1. Mg2BiN3 (Cmc21): r²SCAN crystallographic density D$_{x}$ 5.753 g cm⁻³, mean nearest-neighbour distance 2.088 Å, unit-cell edge length a 10.45 Å, unit-cell parameter b 5.988 Å, unit cell dimension c 5.530 Å, average distance d$_{avg}$ from Bi to the 4 nearest atoms 2.128 Å